{"formula": "neutral loss of OH on electron ionization of gaseous RuCl2(OH) (products: RuCl2⁺ + OH + 2 e⁻)", "xc": "CCSD(T)//ωB97X-D3(BJ)", "remark": "not checked against measurements; a ground state's spin is unsure", "thermochemical threshold energy at 0 K [eV]": 12.24}
{"formula": "O-vacancy defect in a-In-Ga-Zn-O of metal composition In:Ga:Zn = 1:2:1 (atomic)", "case": "171-atom supercell, sample 6", "xc": "HISS + transition-state theory with r2SCAN prefactors", "remark": "a learned potential made the glass; not checked against measurements", "log10 of the defect's diffusivity in cm²/s (charge +2, at 100 °C)": -21.9, "log10 of the defect's diffusivity in cm²/s (charge +2, at 200 °C)": -17.5, "log10 of the defect's diffusivity in cm²/s (charge +2, at 300 °C)": -14.6, "log10 of the defect's diffusivity in cm²/s (charge +2, at 400 °C)": -12.5}